Simulation summary

In4SbAs3 (space group P-43m), tin on the antimony site, 1 of 4 replaced by PBEsol => lattice parameter along the a axis 6.185 angstrom, avg. dopant–NN distance (4 neighbors) 2.729 angstrom, volume change per atom 0.032 %
Sn2SSe (space group R-3m), (11-20) slab, film thickness 4.1 Å by optB86b-vdW (remark: doubtful: it includes the strain energy of another functional's geometry) => surface energy σ 0.31 J/m²
GaVC2 (space group P63mc), (11-20) surface, 8.3 Å film by PW91 => ionization potential (IP) 4.52 eV
ZnInAlO4 (space group R3m), neutral antisite indium on the aluminum sublattice, 49-atom supercell by PBE => calculated largest spacing between adjacent energy levels near the Fermi level 1.632 eV, calculated ε(lowest unoccupied) − ε(highest occupied) 1.632 eV